First-principles data

Compound  System  Functional  Remark  Result
B–N bond cleavage in B(OH)2-NHSiH3 (a cluster model of SiBN) by HF2⁻ in aqueous solution  1 M etchant, 3 more waters treated explicitly, associative channel  ωB97M-V/SMD//B3LYP-D4  this method missed its lab check  ΔG‡ at 25 °C (maximum rise in G from the reactants or any prior minimum) 67.0 kJ/mol; log10 of the Eyring rate constant per bond (s⁻¹) at 25 °C and 1 M etchant 1.1; base-10 logarithm of the second-order rate constant per bond in L/(mol·s) from the Eyring equation at 25 °C and infinite dilution 1.1
aqueous cleavage of the Si-N bond of Si(NH2)3-NHSiH3 (a cluster model of silicon nitride) by water (helped by NH4⁺)  1 M etchant, 3 more waters treated explicitly, associative channel  ωB97M-V/SMD//B3LYP-D4  this method missed its lab check; probably overstates the barrier, as another protonated group would leave first; ωB97M-V's Si-N barriers are far below those from measured etch rates  ΔG‡ at 25 °C (maximum rise in G from the reactants or any prior minimum) 49.6 kJ/mol; log10 of the Eyring rate constant per bond (s⁻¹) at 25 °C and 1 M etchant 4.1